Computed values

According to transition-state theory on rev-vdW-DF2//r2SCAN+rVV10, the reaction [CHO2]* + MoCl5 → Cl* + [CHO2]MoCl4 at a full inhibitor layer of HCOOH (bound by HCOOH + OH* → CHO2* + H2O; 4.1 per nm²) on amorphous SiO<sub>2</sub> with 4.1 OH per 100 Å² of surface (1.45 nm² slab cell, gas phase at 10 Pa) (remark: not checked against measurements; an unconfirmed saddle; one patch of a glass that a learned potential made; the slab has a lower form; with estimated vibrations) has a log10 of the net rate per site in s⁻¹, ignoring competing reactions (250 °C) of -4.5, a log10 of the net rate per site in s⁻¹, ignoring competing reactions (400 °C) of -3.7 and a log10 of the net rate per site in s⁻¹, ignoring competing reactions (550 °C) of -3.1.
At the transition-state theory on r2SCAN+rVV10 level, the reaction MoO2Cl2 → MoOCl2* + O* at a full inhibitor layer of butanethiol (bound by BuSH → C4H9S* + ½ H2; 5.7 per nm²), less one molecule per cell, on clean Ru(0001) (1.57 nm² slab cell, gas phase at 10 Pa) (remark: not checked against measurements; from a constrained structure, not a true saddle; the adsorbed precursor is ionized, so this holds only at about one per cell; the inhibitors move aside, over an unknown barrier; the product can fall back, so it assumes a further step that takes 1 s; the top may be a constrained point on the way into the layer; with estimated vibrations) shows a log10 of the net rate per site in s⁻¹, ignoring competing reactions (250 °C) of 1.2, a log10 of the net rate per site in s⁻¹, ignoring competing reactions (400 °C) of 0.7 and a log10 of the net rate per site in s⁻¹, ignoring competing reactions (550 °C) of -1.4.
According to transition-state theory on rev-vdW-DF2//r2SCAN+rVV10, the reaction AsH3 → AsH2* + H* (with the H going to the surface's O) on amorphous Al<sub>2</sub>O<sub>3</sub> with 7.2 OH per 100 Å² of surface (1.11 nm² slab cell, gas phase at 10 Pa) (remark: this method missed its lab check on sticking probabilities; a lower path may exist; one patch of a glass that a learned potential made; the product can fall back, so it assumes a further step that takes 1 s; the slab has a lower form) has a log10 of the net rate per site in s⁻¹, ignoring competing reactions (150 °C) of -13.4, a log10 of the net rate per site in s⁻¹, ignoring competing reactions (250 °C) of -13.0, a log10 of the net rate per site in s⁻¹, ignoring competing reactions (350 °C) of -12.7 and a log10 of the net rate per site in s⁻¹, ignoring competing reactions (450 °C) of -12.4.
At the transition-state theory on optB88-vdW//r2SCAN+rVV10 level, the reaction N-H* + MoO2Cl2 → N-MoO2Cl* + HCl at a full inhibitor layer of hexafluoroacetylacetone (enol) (bound by Hhfac + NH2* → C5HO2F6* + NH3; 1.7 per nm²) on amorphous Si<sub>3</sub>N<sub>4</sub> with surface densities of 4.3 NH<sub>2</sub> and 4.3 NH per nm² (1.16 nm² slab cell, gas phase at 10 Pa) (remark: not checked against measurements; its edge-sharing tetrahedra may be unusually reactive; one patch of a glass that a learned potential made; the slab has a lower form; with estimated vibrations) shows a log10 of the net rate per site in s⁻¹, ignoring competing reactions (250 °C) of -6.0, a log10 of the net rate per site in s⁻¹, ignoring competing reactions (400 °C) of -4.9 and a log10 of the net rate per site in s⁻¹, ignoring competing reactions (550 °C) of -4.2.
At the transition-state theory on r2SCAN+rVV10 level, the reaction Ta(NMe2)5 → Ta(NMe2)4* + NMe2* (Ta(NMe2)5 = pentakis(dimethylamido)tantalum) at a full inhibitor layer of bis(dimethylamino)dimethylsilane (bound by SiMe2(NMe2)2 → SiC4H12N* + C2H6N*; 1.3 per nm²) on bare W(110) (1.48 nm² cell, gas at 10 Pa) (remark: not checked against measurements; a product has no bond to the surface, and might desorb; the inhibitors move aside, over an unknown barrier; with estimated vibrations) shows a log10 of the net rate per site in s⁻¹, ignoring competing reactions (150 °C) of -32.8, a log10 of the net rate per site in s⁻¹, ignoring competing reactions (250 °C) of -27.7 and a log10 of the net rate per site in s⁻¹, ignoring competing reactions (350 °C) of -24.3.
According to transition-state theory on optB88-vdW//r2SCAN+rVV10, the reaction MoO2Cl2 → MoOCl2* + O* at a full inhibitor layer of CF3COOH (bound by CF3COOH → C2OF3* + O* + ½ H2; 3.9 per nm²) on clean Mo(110) (1.54 nm² slab cell, gas phase at 10 Pa) (remark: not checked against measurements; its electronic state is in doubt; the product can fall back, so it assumes a further step that takes 1 s; with estimated vibrations) has a log10 of the net rate per site in s⁻¹, ignoring competing reactions (250 °C) of -2.3, a log10 of the net rate per site in s⁻¹, ignoring competing reactions (400 °C) of -4.5 and a log10 of the net rate per site in s⁻¹, ignoring competing reactions (550 °C) of -6.3.
At the transition-state theory on r2SCAN+rVV10 level, the reaction Mo(NtBu)2(NMe2)2 → Mo(NtBu)2(NMe2)* + NMe2* (Mo(NtBu)2(NMe2)2 = bis(tert-butylimido)bis(dimethylamido)molybdenum) at a full inhibitor layer of trimethoxy(propyl)silane (bound by Si(nPr)(OMe)3 → SiC5H13O2* + CH3O*; 1.7 per nm²) on bare TiN(100) (1.78 nm² cell, gas at 10 Pa) (remark: not checked against measurements; a product has no bond to the surface, and might desorb; its electronic state is in doubt; the product can fall back, so it assumes a further step that takes 1 s; with estimated vibrations) shows a log10 of the net rate per site in s⁻¹, ignoring competing reactions (150 °C) of -23.6, a log10 of the net rate per site in s⁻¹, ignoring competing reactions (250 °C) of -21.1 and a log10 of the net rate per site in s⁻¹, ignoring competing reactions (350 °C) of -20.6.
According to transition-state theory on r2SCAN+rVV10, the reaction C3H9Si* + H2O → C3H10OSi + H* at a full inhibitor layer of chlorotrimethylsilane (bound by SiMe3Cl + H* → SiC3H9* + HCl; 2.5 per nm²) on amorphous HfO<sub>2</sub> with 6.7 OH per 100 Å² of surface (1.19 nm² slab cell, gas phase at 10 Pa) (remark: this method missed its lab check on layers' densities and losses; one patch of a glass that a learned potential made; with estimated vibrations) has a log10 of the net rate per site in s⁻¹, ignoring competing reactions (150 °C) of -13.1, a log10 of the net rate per site in s⁻¹, ignoring competing reactions (250 °C) of -10.5, a log10 of the net rate per site in s⁻¹, ignoring competing reactions (350 °C) of -8.8 and a log10 of the net rate per site in s⁻¹, ignoring competing reactions (450 °C) of -7.5.